Computed values

Crystal, Symmetry, Theory, Result
RbBiCu2F8, #97, HSE, calculated band gap 4.72 eV
LaNi2Al2, #70, r²SCAN, "electrons per atom (filled shells, Al 3p) 2.3; band centre from the Fermi level (filled shells, Al 3p) -2.81 eV"
Mg3AgZn8, #156, r²SCAN, plasma frequency 5.46 eV; rms Fermi velocity 8.75 ×10⁵ m/s; resistivity times mean free path 15.4 ×10⁻¹⁶ Ω m²; lowest plasma frequency 5.23 eV; highest plasma frequency 5.90 eV; resistivity times mean free path along best axis 13.5 ×10⁻¹⁶ Ω m²
TiNi14Zn, #123, r²SCAN, density 8.91 g/cm³
Zn2Ga3Al2, Immm, r²SCAN, width of hyperbolic range 0.00 eV; mean interband ε2 from 800 to 2500 nm 85
Sc2Te3, Fdd2, r²SCAN+rVV10, mean Bader basin volume (Sc) 12.0 Å³; mean Bader basin volume (Te) 43.0 Å³
Be2(BO3)(OH), Pbca, r²SCAN, formation energy -2.54 eV per atom
FrCuInF6, Imma, r²SCAN, electron mass (along a) 3.7 m_e; electron mass (along c) 25 m_e; electron mass (along b) 26 m_e
Ce6WO12, R-3, r²SCAN+U, nearest neighbours (W–O) 2.01 Å; nearest neighbours (Ce–O) 2.28 Å
K2Tc3Se6, C2/c, r²SCAN, energy above hull 0.0 meV/atom; cohesive energy 4.13 eV/atom; density 5.18 g/cm³
NaTl2SrBr5, #36, r²SCAN+rVV10, formation energy -1.59 eV per atom
ordered Sr3As1.5P0.5, #14, r²SCAN+rVV10, distance to the next valence band 0.00 eV